Computed values

- Al(CH3)3* → Al(CH3)2* + CH3* elementary step on ruthenium (10-15) with 1.8 acac ligands per square nanometre, 1.69 nm² cell, acac: acetylacetonate: harmonic transition-state theory on rev-vdW-DF2 (remark: this method missed its lab check on clean surfaces' barriers; may be too fast, as any rise to the separated fragments isn't counted) log10 of the forward rate constant in s⁻¹ (200 °C) 12.3, log10 of the forward rate constant in s⁻¹ (300 °C) 12.4, log10 of the forward rate constant in s⁻¹ (400 °C) 12.4, log10 of the reaction probability per collision from the gas (300 °C, if the layer doesn't block it) 0.0
- reaction MoO2(acac)2* → MoO2(CH3C(O)CC(CH3)O)(acac)* + H* on Mo(110) precovered with 4.6 O per nm², 1.75 nm² cell, acac: acetylacetonate: harmonic transition-state theory on optB88-vdW//rev-vdW-DF2 (remark: the same calculation in rev-vdW-DF2 missed its lab check on clean surfaces' barriers; may be too fast, as any rise to the separated fragments isn't counted) log10 of the forward rate constant in s⁻¹ (200 °C) 6.9, log10 of the forward rate constant in s⁻¹ (300 °C) 8.0, log10 of the forward rate constant in s⁻¹ (400 °C) 8.8, log10 of the reaction probability per collision from the gas (300 °C, if the layer doesn't block it) 0.0
- transfer of one hydrogen atom from HCOOH* to the surface, leaving COOH*, on Rh(111) initially covered with 1.9 EtCp groups/nm², slab area 1.57 × 10⁻¹⁴ cm² per cell: harmonic transition-state theory on rev-vdW-DF2 (remark: this method missed its lab check on clean surfaces' barriers) log10 of the forward rate constant in s⁻¹ (200 °C) 8.4, log10 of the forward rate constant in s⁻¹ (300 °C) 9.1, log10 of the forward rate constant in s⁻¹ (400 °C) 9.7, log10 of the backward rate constant in s⁻¹ (300 °C, per site at unit coverages) 2.7
- surface reaction SiH(CH3)3_ads → Si(CH3)3_ads + H_ads on Ir(111) with 7.8 × 10¹⁴ cm⁻² of preadsorbed Si, slab area 1.03 × 10⁻¹⁴ cm² per cell: harmonic transition-state theory on optB88-vdW//rev-vdW-DF2 (remark: the same calculation in rev-vdW-DF2 missed its lab check on clean surfaces' barriers; may be too fast, as any rise to the separated fragments isn't counted) log10 of the forward rate constant in s⁻¹ (200 °C) 8.3, log10 of the forward rate constant in s⁻¹ (300 °C) 8.9, log10 of the forward rate constant in s⁻¹ (400 °C) 9.3, log10 of the reaction probability per collision from the gas (300 °C) -2.4